Simulation summary

Within LAK on r2SCAN geometries, an O atom (bonded to 2 Ga and 1 Zn; 2.81 Å from the defect) at interstitial H (charge +1; as a hydroxyl; nearest metals In at 2.6 Å, Zn at 2.6 Å, Ga at 2.7 Å, In at 2.8 Å and Zn at 2.8 Å) in InGaZnO4 in a low-density amorphous state at 5.24 g/cm³ (remark: such values missed their lab check; a learned potential made the glass; the sign means little, as η is near 1) is found to have a ¹⁷O QCC (C_Q) of -3.54 MHz.